{"compound": "hexagonal BaPdBi", "space_group": "#194", "method": "r²SCAN", "ρ(300 K) for 8 nm × 8 nm wire from r2SCAN [μΩ·cm]": 46.8}
{"compound": "PdHg2", "space_group": "P4/mmm", "method": "r²SCAN", "ρ(300 K) for 8 nm × 8 nm wire from r2SCAN [μΩ·cm]": 32.3}